First-principles data

CaLaPdZn2 (C2) | LDA | DOS within ~0.4 eV of EF 0.627 states/eV per atom
ordered LiTa0.5Nb0.5O3 (P1, triclinic) | r2SCAN | highest Γ-point phonon frequency of the simulation cell 791.5 cm^-1 | ΔE_mix vs. P-1 LiTaO3 and P-1 LiNbO3 0.793 meV/atom
Ti2PtPd (P4/mmm, tetragonal) | MS-PBEl | atomic volume 15.2 Å³ per atom
Sr2Rh3Zn (R-3m, rhombohedral) | HSE06 | atomic volume 19.1 Å³ per atom
Ba2PtSe (P4/mmm) | PET-MAD-S 1.6 (machine-learned potential) | bulk modulus 40 GPa
WN2 (Fd-3m, cubic), +3.6% equibiaxial strain in (001), other strain components zero | LDA | calculated energy gap 0.54 eV
MoOBr2I2 (C2/m, monoclinic), +1.5% (001) biaxial strain | r2SCAN+rVV10 | length of lattice vector a 13.35 Å | b 3.803 Å | lattice parameter c 9.197 Å | calculated density 5.115 g cm⁻³ | average nearest-neighbour interatomic distance 2.363 Å | minimum distance from I to its nearest neighbors 2.710 Å
ordered Cd0.2Hg0.4Zn0.4S (I-4m2, tetragonal), with the lattice vectors of CdHg2Zn2Se5 | Stillinger-Weber (force field) | minimum optical phonon frequency ω_min at the Γ point (imaginary modes negative) 50.40 cm^-1
Cu2ZnGeTe2S2 (Fmm2, orthorhombic) | LDA | DOS within ~0.4 eV of EF 0.169 states/eV per atom
Hf2V2CN2 (Imm2) | HISS | DOS within ~0.2 eV of EF 0.149 states/eV per atom
Ga2Y3N5 (R3m, rhombohedral) | r2SCAN | formation enthalpy -1.07 eV/atom
ordered Mg0.25Zn0.75Se0.5Te0.5 (P3m1, trigonal), -3.6% equibiaxial strain in (0001), other strain components zero | HSE06 | average nearest-neighbour interatomic distance 2.505 Å | minimum distance from Te to its nearest neighbors 2.572 Å | maximum first-shell bond length around tellurium 2.735 Å
TiTa5C3 (R3) | r2SCAN | formation enthalpy -0.74 eV/atom
Pb2ZnSnTe4 (R-3m), on the lattice of Pb2CdSnTe4 | r2SCAN | minimum optical phonon frequency ω_min at the Γ point (imaginary modes negative) -55.57 cm^-1
Y3Cu3SiGe2 (P-62m, hexagonal) | HSE06 (remark: without LO-TO splitting) | maximum zone-center phonon frequency (no LO-TO splitting) 270 cm^-1
Na2ScPS4 (P2/m, monoclinic) | LDA | CBM effective mass 0.27 m_e